Simulation summary

short-circuited metal-insulator-metal stack (metal: Pt(111), insulator: wurtzite Al$_{0.67}$Sc$_{0.33}$N(0001)), 8 cation planes thick, ordered alloy with zigzag chains of the rarer cation, fcc Pt strained to fit the film, abrupt single-domain model, with Al in place of the metal of the electrode's first plane at its top interface, at the top electrode; TASK on r2SCAN+rVV10 geometries (remark: the same calculation in r2SCAN+rVV10 missed its lab check; an electrode reconstructed; includes any change in the interface's bonding); change in electron Schottky barrier height on polarization reversal (P away from minus toward the electrode): 0.88 eV